Computed values

## HfN (space group P63/mmc, No. 194), (10-10) surface plane, 8.1 Å thick layer
PET-MAD-S 1.6 (machine-learned potential) results
specific surface energy: 2.5 J m⁻²

## Mg4IrRh3 (space group R-3m, No. 166), Al_Mg defect (next to 3 Ir and 5 Rh), substituted fraction x = 1/16
DFT-LDA results
D(E) averaged from about 0.4 eV below to about 0.4 eV above EF: 0.776 states/eV per atom

## InSiS3 (space group P-31m, No. 162), nanosheet, 3 layers thick
HSE06+D3 results
calculated bandgap: 2.5 eV

## NbAu2 (space group P6/mmm)
DFT-LDA results
D(E) averaged from about 0.2 eV below to about 0.2 eV above EF: 0.326 states/eV per atom
mean Fermi velocity ⟨vF⟩: 5.942 10⁵ m/s